Q: What does HSE06 give for Cs2PbHgCl6 (P4/mmm) (P4/mmm order with 33% unlike pairs)?
A: The computed energy band gap is 1.13 eV.

Q: What does optPBE-vdW give for Y<sub>3</sub>PdIn<sub>5</sub> (P-62m)?
A: The density of electronic states g(E) within roughly 0.2 eV on either side of the Fermi level is 0.331 states/eV per atom.